With r2SCAN+D3(BJ), we obtain for a sheet of Zr2VTe6 (C2/m) (2 layers) a mean density of states in a window of roughly ±0.2 eV centred on EF of 0.385 states/eV per atom, a spin polarisation near the Fermi level of 55.25 % and a largest on-site spin moment of 1.912 Bohr magnetons.
Calculations on ScAuAg (P4/mmm) with r2SCAN+SOC yield a mean density of states in a window of roughly ±0.2 eV centred on EF of 0.327 states/eV per atom.